First-principles data

Compound  Symmetry  Theory  Span between the two doping limits [eV]
Ga2MgGeP4  Pmn21  derived from HSE06, and from the study of doping limits (r2SCAN, against HSE06's band edges)  0.66
AlLiSiTe4  I-4  derived from HSE06, and from the study of doping limits (r2SCAN+rVV10, against HSE06's band edges)  0.75
Zn4PSeSCl  Pc  derived from HSE06, and from the study of doping limits (r2SCAN, against HSE06's band edges)  0.52
InMgPTe  Pmn21  derived from HSE06, and from the study of doping limits (r2SCAN+rVV10, against HSE06's band edges)  1.23